{"formula": "HZO (HfZrO₄)", "sg": "Pc, monoclinic", "case": "Y-vacancy pair (Y_Zr–V_O), at an O site coordinated by 1 Hf and 2 Zr (mean distance 2.11 Å), magnetic moment 1 μB in charge state +2 and 0 μB in charge state +1", "xc": "HISS", "remark": "the host itself traps this carrier about as well; this method missed its lab check", "double donor level (+2/+1) above Ev [eV]": 0.87, "double donor level (+2/+1) below Ec [eV]": 5.62}
{"formula": "the aqueous conversion of [Hf(C2H4NO2)(C2H5NO2)(OH)(H2O)3]²⁺ (pentagonal bipyramidal, singlet, ligand bound by 1 amine N and 2 carboxyl O, protonated at amine N) to [Hf(C2H4NO2)(C2H5NO2)(OH)(H2O)4]²⁺ (dodecahedral, singlet, ligand bound by 1 amine N and 2 carboxyl O, protonated at amine N)", "case": "balanced by liquid water; ligand, in any protonation state: glycinate", "xc": "ωB97M-V/SMD//B3LYP-D4 with 12 explicit outer waters and a learned potential's vibrations", "remark": "not checked against measurements; unsure by about 10 kJ/mol", "ΔG⦵ at 25 °C [kJ/mol]": 29.0}
{"formula": "RhCl(PF₃)₂* dissociation to Rh(PF₃)₂* + Cl* on B/Rh(111) with 23.5 B atoms/nm²", "case": "slab area 1.57 × 10⁻¹⁴ cm² per cell", "xc": "RPBE//rev-vdW-DF2", "remark": "the layer has a lower arrangement that the search missed; the surface itself rearranges; the search may have missed a lower arrangement of the layer; no saddle, and the path may rise further", "E_max of the proposed path vs. gas-phase reactant [eV]": -2.37}
{"formula": "a 2-atom Zn cluster on Ta(110)", "case": "unreacted with the surface", "xc": "PBEsol", "remark": "the same calculation in r2SCAN+rVV10 missed its lab check", "ΔE(upright or heaped − flat-lying) [eV]": 1.29}
{"formula": "wurtzite AlN", "sg": "P63mc", "case": "Be on Al's site next to interstitial H, net spin 1 μB at charge -1 and 0 μB at charge -2", "xc": "r2SCAN + one-dimensional multiphonon theory with HSE06 coupling", "remark": "one charge is never the lowest (negative U); the pair isn't bound at some charges; from an extrapolated curve; other routes probably dominate; depends on where the coupling is taken; such values missed their lab check badly, and real capture can be far faster", "direct multiphonon hole capture cross-section at 300 K, charge state -2 [cm²]": 4e-17}
{"formula": "an NbOI2-type monolayer of NbOClBr (Cl above, Br below)", "case": "uniform polarization reversal at fixed lattice", "xc": "r2SCAN+rVV10", "remark": "not checked against measurements", "switching barrier [meV per 8-atom cell]": 18.18}
{"formula": "H diffusing outward at the Ti(0001) surface", "case": "H coverage 1.9 nm⁻², lowest-energy subsurface site (depth ≤ 2.15 Å) → lowest-energy adsorption site, no tunneling correction", "xc": "BEEF-vdW + harmonic transition-state theory on rescaled rev-vdW-DF2 geometries and vibrations", "remark": "the same calculation in rev-vdW-DF2 missed its lab check; magnetic, but relaxed without spin", "lg(k/s⁻¹) at 200 °C": 9.3, "lg(k/s⁻¹) at 300 °C": 10.0, "lg(k/s⁻¹) at 400 °C": 10.5}
{"formula": "amorphous InGaZnO₄ slab bearing 6.9 OH per square nanometer of surface", "case": "band of the O-H stretch of OH bonded to Ga (one mode per cell) at the reacting site after the step O-MoO2Cl* + H2O → O-MoO2(OH)* + HCl (earlier: MoO2Cl2 binds at O-H and loses Cl as HCl), computational cell 1.2 nm² in area", "xc": "r2SCAN+rVV10", "remark": "one small patch, and a learned potential made the glass; the product may have lower forms", "mean bond distance of the stretching bonds [Å]": 0.962, "longitudinal Cartesian force constant between the bonded atoms [eV/Å²]": 49.7}
{"formula": "amorphous Y2Si2O7", "case": "one H2O molecule, at one cell's bottleneck, in a ring of 3 Y, 3 Si and 6 O atoms, centred 1.67 Å from the nearest atom of the undisturbed glass, closest contact H to O 1.72 Å", "xc": "transition-state theory on r2SCAN+rVV10", "remark": "not checked against measurements; a learned potential made the glass; for the intact gas, which may also react with the glass; a lower path may be missing; uncertain by an order of magnitude or more; a real film may be far more permeable", "log10 P at 200 °C for that cell (dilute-gas permeability P in mol/(m·s·Pa))": -30.2, "log10 P at 400 °C for that cell (dilute-gas permeability P in mol/(m·s·Pa))": -26.0, "log10 P at 900 °C for that cell (dilute-gas permeability P in mol/(m·s·Pa))": -21.6}
{"formula": "Nb(110) slab, initially bare, with F surface coverage of 4.3 atoms per square nanometre", "case": "periodic surface cell, 0.92 nm² in area", "xc": "r2SCAN+rVV10", "remark": "from a provisional projection", "back-bond strength as mean ICOHP before modification, Nb–Nb bonds that stay intact at surface Nb bonding to 1 added F [eV]": -2.13, "final-state average ICOHP of the unbroken back bonds to Nb of surface Nb atoms having 1 added F neighbors [eV]": -2.02}
{"formula": "a-In–Ga–Zn–O with cation ratio In:Ga:Zn = 5:1:3", "case": "O atom (bonded to 4 In; 3.47 Å from the defect) at an O vacancy with one H 2.5 Å away (charge -1; as H on metal; the missing O was bonded to 3 In and 1 Zn; the metals nearest to the vacant site are In at 1.6 Å, In at 1.8 Å, Zn at 2.7 Å, In at 2.7 Å and In at 3.3 Å)", "xc": "r2SCAN", "remark": "not checked against measurements; a learned potential made the glass; metals trap two of the electrons, and in HSE06 such forms are almost never as stable as charge +1; without the cell's charged background, about 0.2 eV higher per unit of positive charge; with the core hole its sign may differ", "initial-state ΔBE(O 1s) vs. the O mean in the defect-free film [eV]": -0.58, "O 1s binding energy shift in the initial-state approximation, relative to the same atom without the defect [eV]": 0.03}
{"formula": "tetragonal (P42/nmc) HfO2 with Ti on 12.5% of the cation sites", "case": "clamped to the polar phase's (111) plane at -2% biaxial strain, in its own lowest orientation, one quasi-random Hf28Ti4O64 cell", "xc": "r2SCAN", "remark": "not checked against measurements; the tetragonal cell is distorted, and is tetragonal only on average", "shortest edge length of the pseudo-cubic unit cell [Å]": 5.035, "intermediate pseudo-cubic cell parameter [Å]": 5.042, "length of the longest pseudocubic cell edge [Å]": 5.231}
{"formula": "zinc-blende GaAs", "sg": "F-43m", "case": "As on Ga's site next to Be on Ga's site, in its lowest form at each charge", "xc": "HSE06", "relaxation volume in charge state 0 [Å3]": -6.5, "biaxial strain coefficient of the formation energy, (001) plane, tensile strain positive, charge state q = 0 [meV/%]": 34, "dE_f/dε for uniaxial stress ∥ [110] (ε > 0 in tension, q = 0, min. over orientations) [meV/%]": 11, "highest slope of formation energy vs. tensile strain among defect orientations, uniaxial stress along [110], charge 0 [meV/%]": 22}
{"formula": "c-silicon", "case": "In-Te pair (In_Si–Te_Si), charge 0, spin 1/2, about C3v symmetry, nucleus: Si with 4 Si at 2.35 to 2.36 Å, 3.63 Å from the atom with the most spin, mean of 6 alike", "xc": "DD-PBE0 on HSE06 geometries", "remark": "the cell is far too small for this state; the isotropic part lacks core polarization", "A_iso(²⁹Si) [MHz]": -10.4, "silicon-29 dipolar hyperfine coupling constant (A∥ − A_iso)/2 [MHz]": -0.49}
{"formula": "a-TiSi₂O₆", "case": "one Ar atom, at one cell's bottleneck, in a ring of 3 Ti, 4 Si and 7 O atoms, centred 2.19 Å from the nearest atom of the undisturbed glass, closest contact Ar to O 2.59 Å", "xc": "r2SCAN on r2SCAN+rVV10 geometries", "remark": "not checked against measurements; a learned potential made the glass", "activation energy for permeation, from the gas phase to the top of the easiest path through the glass [eV]": 1.71}
{"formula": "amorphous indium-gallium oxide (1:2 In:Ga)", "case": "In atom (bonded to 6 O; 3.72 Å from the defect) at interstitial H (charge -1; as a hydroxyl; nearest metals Ga at 2.5 Å, Ga at 2.6 Å, In at 2.9 Å, In at 3.1 Å and Ga at 3.3 Å)", "xc": "LAK on r2SCAN geometries", "remark": "such values missed their lab check, which had only other elements; a learned potential made the glass; it may ionize in a larger cell; metals trap two of the electrons, and in HSE06 such forms are almost never as stable as charge +1", "QCC C_Q for In-115 [MHz]": 136}